Q: What does PET-MAD-S 1.6 (machine-learned potential) give for AlB2-type VB2 (P6/mmm)?
A: The G_H is 239.6 GPa, the Hill-averaged Young's modulus is 540.5 GPa, the single-crystal elastic constant C11 is 622.0 GPa, the single-crystal elastic constant C12 is 106.0 GPa, the single-crystal elastic constant C13 is 55.70 GPa and the single-crystal elastic constant C33 is 517.4 GPa.
Experimentally, it has a Young's modulus of 510 GPa.

Q: What does PET-OMat-S (machine-learned potential) give for ordered Pt2Ge0.25Si0.75 (Pm)?
A: The G_H is 38.71 GPa and the Hill-averaged Young's modulus is 108.0 GPa.

Task: estimate the SevenNet-0+D3(BJ) (machine-learned potential) result for Ge5SiN8 (F-43m).
Answer: G_H 139.8 GPa, Hill-averaged Young's modulus 355.6 GPa, single-crystal elastic constant C11 378.4 GPa, single-crystal elastic constant C12 200.7 GPa, single-crystal elastic constant C44 189.4 GPa and Hill-averaged Poisson ratio 0.272

Task: estimate the PBE+D3(BJ) result for ordered In0.25Ga0.75Te (P3m1).
Answer: G_H 16.57 GPa, Hill-averaged Young's modulus 41.10 GPa, single-crystal elastic constant C11 66.66 GPa, single-crystal elastic constant C12 19.72 GPa and single-crystal elastic constant C13 11.83 GPa

Task: estimate the SevenNet-l3i5 (machine-learned potential) result for B2 Ru3 Zr1 (P6/mmm).
Answer: G_H 84.21 GPa, Hill-averaged Young's modulus 227.6 GPa, single-crystal elastic constant C11 342.0 GPa, single-crystal elastic constant C12 200.8 GPa, single-crystal elastic constant C13 206.2 GPa and single-crystal elastic constant C33 395.8 GPa

Q: What does DFT-PBE give for ordered Mg0.25Zn0.75Se (Pm-3m)?
A: The G_H is 33.85 GPa, the Hill-averaged Young's modulus is 87.00 GPa, the single-crystal elastic constant C11 is 111.5 GPa, the single-crystal elastic constant C12 is 45.44 GPa, the single-crystal elastic constant C44 is 34.40 GPa and the Hill-averaged Poisson ratio is 0.285.

Task: estimate the MACE-MPA-0 (machine-learned potential) result for Fe3 Mn3 Sn2 (P-6m2).
Answer: G_H 43.75 GPa, Hill-averaged Young's modulus 109.4 GPa, single-crystal elastic constant C11 149.6 GPa, single-crystal elastic constant C12 63.59 GPa, single-crystal elastic constant C13 28.99 GPa and single-crystal elastic constant C33 125.4 GPa

Task: estimate the MACE-MPA-0 (machine-learned potential) result for Au1 Cs2 I6 P1 (P4/mmm).
Answer: G_H 9.39 GPa, Hill-averaged Young's modulus 23.86 GPa, single-crystal elastic constant C11 51.03 GPa, single-crystal elastic constant C12 16.02 GPa, single-crystal elastic constant C13 8.70 GPa and single-crystal elastic constant C33 15.56 GPa